transition-state theory on optB88-vdW//r2SCAN+rVV10 (no better than guessing on published processes) gives the initial uptake of (cyclopentadienyl)tris(dimethylamido)hafnium after the inhibitor pyrrole (100 Pa; a layer with a one-molecule gap in each cell wherever it stays) on pristine Cu(111) compared to a-SiO₂ with a surface OH density of 4.1 per nm² (precursor at 10 Pa) (remark: r2SCAN+rVV10 missed its lab check on sticking probabilities; first steps on ideal surfaces, not a film's selectivity; one patch of a glass that a learned potential made; the slab has a lower form; this approach missed its lab check on selectivity; uptake on Cu(111) is rough; uptake on SiO2 is rough) an orders of magnitude by which uptake on Cu(111) is faster than on SiO₂ at 150 °C of -0.1, an orders of magnitude by which uptake on Cu(111) is faster than on SiO₂ at 250 °C of -0.8 and an orders of magnitude by which uptake on Cu(111) is faster than on SiO₂ at 350 °C of -1.6.